First-principles data

Formula, System, Functional, Remark, Result
uncovered Pt(111) substrate, "one impact of a neutral 6.8 eV Xe atom, target at 0 K, bombarded at 30° to the normal, line of incidence 0.97 and 1.60 Å from two Pt atoms in the top surface plane, depth zero at the highest host atom, negative on the vacuum side", r2SCAN molecular dynamics, "one trajectory, not a mean", kinetic energy of the substrate at t = 129.1 fs 1.92 eV; kinetic energy of the substrate at t = 165.1 fs 1.93 eV; kinetic energy of the substrate at t = 195.1 fs 1.38 eV; kinetic energy of the substrate at t = 225.1 fs 1.62 eV; kinetic energy of the substrate at t = 285.1 fs 1.77 eV; kinetic energy of the substrate at t = 315.1 fs 1.92 eV
uncovered W(100) substrate, "one impact of a neutral 15 eV He atom, perpendicular impact on a slab at 0 K, lateral offsets of 1.21 and 1.58 Å from two uppermost W atoms, depth positive below the highest host atom and negative above", r2SCAN molecular dynamics, "one trajectory, not a mean", kinetic energy of the substrate at t = 0.5 fs 0.00 eV; kinetic energy of the substrate at t = 2.9 fs 0.00 eV; kinetic energy of the substrate at t = 5.4 fs 0.00 eV; kinetic energy of the substrate at t = 7.8 fs 0.00 eV; kinetic energy of the substrate at t = 10.5 fs 0.02 eV; kinetic energy of the substrate at t = 14 fs 0.22 eV
bare Si(100)-p(2×2) surface with asymmetric dimers, "one impact of a neutral 25 eV Ar atom, incident along the normal, on a line that passes 1.31 Å from Si 0.7 Å below the top and 0.90 Å from Si 1.4 Å below the top, slab at 0 K, depths below the host's highest atom, negative above it", r2SCAN molecular dynamics, "one trajectory, not a mean", kinetic energy of the substrate at t = 1.2 fs 0.00 eV; kinetic energy of the substrate at t = 7.1 fs 0.00 eV; kinetic energy of the substrate at t = 13 fs 0.00 eV; kinetic energy of the substrate at t = 19.1 fs 0.07 eV; kinetic energy of the substrate at t = 25.9 fs 1.41 eV; kinetic energy of the substrate at t = 27.5 fs 2.42 eV
fluorinated monoclinic HfO2(-111) with 18.3 × 10¹⁴ F atoms/cm², "one impact of a neutral 35 eV Ar atom, normally incident, aimed 1.14 Å from F at height 1.0 Å and 1.30 Å from Hf at depth 0.5 Å, substrate temperature 0 K, depths relative to the highest substrate atom, negative above it", r2SCAN molecular dynamics, "one trajectory, not a mean", kinetic energy of the substrate at t = 29 fs 6.34 eV; kinetic energy of the substrate at t = 39.8 fs 13.71 eV; kinetic energy of the substrate at t = 78.3 fs 11.65 eV; kinetic energy of the substrate at t = 107.6 fs 11.95 eV; kinetic energy of the substrate at t = 121.3 fs 12.73 eV; kinetic energy of the substrate at t = 148.2 fs 11.95 eV
(0001)-oriented graphite, "one impact of a neutral 5 eV Ar atom, target at 0 K, bombarded at 60° to the normal, line of incidence 1.38 and 1.31 Å from two C atoms in the top surface plane, depth zero at the highest host atom, negative on the vacuum side", r2SCAN molecular dynamics, "the total energy wasn't well conserved; one trajectory, not a mean", kinetic energy of the substrate at t = 88.4 fs 0.53 eV; kinetic energy of the substrate at t = 119.6 fs 0.57 eV; kinetic energy of the substrate at t = 135.2 fs 0.46 eV; kinetic energy of the substrate at t = 150.7 fs 0.51 eV; kinetic energy of the substrate at t = 181.9 fs 0.83 eV; kinetic energy of the substrate at t = 223.5 fs 0.95 eV